Calculated properties

1. zinc-blende CdTe (space group F-43m): r2SCAN elastic shear modulus 14.1 GPa, elastic modulus (E) 38 GPa; vs experimental value: shear modulus 14.2 GPa, Young's modulus 37 GPa (zincblende)
2. Cd2Ti3O8 (space group C2/m, no. 12): r2SCAN elastic shear modulus 37 GPa, elastic modulus (E) 103 GPa
3. Ti8GaC4 (space group I4/m, no. 87): PBEsol elastic shear modulus 68 GPa, elastic modulus (E) 178 GPa
4. BeAl2GeN4 (space group I-42m, no. 121): r2SCAN elastic shear modulus 137 GPa, elastic modulus (E) 337 GPa